Calculations on tetragonal NaLaZr2O6 (space group P4/mmm, no. 123) with r²SCAN yield a lattice constant a of 4.088 Å, a lattice constant c of 8.338 Å, a density of 5.247 g/cm³ and a mean distance to the nearest neighbour of 2.216 Å.
Calculations on monoclinic ordered NiGe0.25Si0.75 (space group Pm, no. 6) (+0.75% uniaxial strain along [001]) with DFT-LDA yield a lattice constant a of 5.086 Å, a lattice constant b of 3.353 Å, a lattice constant c of 5.563 Å, a density of 6.855 g/cm³, a mean distance to the nearest neighbour of 2.256 Å and a shortest distance from Ni to its first shell of neighbours of 2.235 Å.
With GGA-PBEsol, we obtain for cubic Eu2PtAu (space group Fm-3m, no. 225) a lattice constant a of 7.150 Å, a density of 12.65 g/cm³, a mean distance to the nearest neighbour of 3.096 Å, a shortest distance from Au to its first shell of neighbours of 3.096 Å and a longest distance from Au to its first shell of neighbours of 3.096 Å.
Calculations on Hf2ZrS2Se4 (space group Cm) with r2SCAN+D3(BJ) yield a lattice constant a of 13.79 Å, a lattice constant b of 3.719 Å, a lattice constant c of 8.859 Å, a density of 6.285 g/cm³, a mean distance to the nearest neighbour of 2.594 Å and a β of the conventional cell of 105.6 °.
Calculations on Hf5CN4 (space group R-3m) (-0.8% biaxial strain in the (0001) plane) with GGA-PBE yield a lattice constant a of 3.199 Å, a lattice constant c of 39.71 Å, a density of 13.60 g/cm³, a mean distance to the nearest neighbour of 2.260 Å, a shortest distance from Hf to its first shell of neighbours of 2.255 Å and a longest distance from Hf to its first shell of neighbours of 2.312 Å.
Calculations on trigonal Cd2ZnS2Se (space group P3m1, no. 156) (+2.25% biaxial strain in the (0001) plane) with GGA-PBEsol yield a lattice constant a of 4.144 Å, a lattice constant c of 19.86 Å, a density of 4.872 g/cm³, a mean distance to the nearest neighbour of 2.488 Å, a shortest distance from S to its first shell of neighbours of 2.465 Å and a longest distance from S to its first shell of neighbours of 2.534 Å.
With rev-vdW-DF2, we obtain for monoclinic HfPdSe4 (space group P2/m, no. 10) a lattice constant a of 5.879 Å, a lattice constant b of 3.752 Å, a lattice constant c of 6.170 Å, a density of 7.334 g/cm³, a mean distance to the nearest neighbour of 2.588 Å and a β of the conventional cell of 91.52 °.
Calculations on monoclinic W2Nb2Se7Te (space group Pm, no. 6) (+1.5% biaxial strain in the (001) plane) with r2SCAN+D3(BJ) yield a lattice constant a of 5.992 Å, a lattice constant b of 3.459 Å, a lattice constant c of 12.97 Å, a density of 7.622 g/cm³, a mean distance to the nearest neighbour of 2.567 Å and a shortest distance from W to its first shell of neighbours of 2.525 Å.
Calculations on tetragonal Fe6GaSi (space group P4/mmm, no. 123) (at 10 GPa) with GGA-PBEsol yield a lattice constant a of 3.533 Å, a lattice constant c of 7.046 Å, a density of 8.174 g/cm³, a mean distance to the nearest neighbour of 2.475 Å and a mean distance from the Si site to its 12 nearest neighbours of 2.478 Å.
Calculations on tetragonal AlCu (space group P4/mmm, no. 123) (-1.5% uniaxial strain along [110]) with GGA-PBEsol yield a lattice constant a of 2.763 Å, a lattice constant c of 3.411 Å, a density of 5.772 g/cm³, a mean distance to the nearest neighbour of 2.587 Å, a shortest distance from Al to its first shell of neighbours of 2.587 Å and a longest distance from Al to its first shell of neighbours of 2.763 Å. As measured, unstrained AlCu (η, C2/m) has a density of 5.31 g/cm³.
With GGA-PBEsol, we obtain for Nb5Ti3N8 (space group P2/m) (-1% uniaxial strain along [010]) a lattice constant a of 5.312 Å, a lattice constant b of 3.016 Å, a lattice constant c of 10.18 Å, a density of 7.462 g/cm³, a mean distance to the nearest neighbour of 2.130 Å and a shortest distance from Nb to its first shell of neighbours of 2.169 Å.
Calculations on trigonal Tl2MnCoBr6 (space group P-3m1, no. 164) (+0.75% biaxial strain in the (0001) plane) with GGA-PBE yield a lattice constant a of 7.524 Å, a lattice constant c of 6.343 Å, a density of 5.350 g/cm³, a mean distance to the nearest neighbour of 2.780 Å, a shortest distance from Tl to its first shell of neighbours of 3.461 Å and a longest distance from Tl to its first shell of neighbours of 3.786 Å.
Calculations on monoclinic LaScTa2O8 (space group Cm, no. 8) (-1.5% uniaxial strain along [001]) with GGA-PBEsol yield a lattice constant a of 15.02 Å, a lattice constant b of 3.898 Å, a lattice constant c of 5.405 Å, a density of 7.083 g/cm³, a mean distance to the nearest neighbour of 1.979 Å and a shortest distance from Ta to its first shell of neighbours of 1.836 Å.
With GGA-PBE, we obtain for monoclinic Au3CuSn4 (space group C2/m, no. 12) a lattice constant a of 13.31 Å, a lattice constant b of 4.385 Å, a lattice constant c of 7.549 Å, a density of 10.33 g/cm³, a mean distance to the nearest neighbour of 2.763 Å and a β of the conventional cell of 124.5 °.
Calculations on tetragonal GdIr4Sn6 (space group I-42m, no. 121) with PBE+U yield a lattice constant a of 7.043 Å and a lattice constant c of 9.776 Å.
With r²SCAN, we obtain for rhombohedral CdZnSi2O6 (space group R3, no. 146) (+4.5% biaxial strain in the (0001) plane) a lattice constant a of 5.049 Å, a lattice constant c of 14.14 Å, a density of 5.266 g/cm³, a mean distance to the nearest neighbour of 1.882 Å, a shortest distance from Si to its first shell of neighbours of 1.796 Å and a longest distance from Si to its first shell of neighbours of 1.910 Å.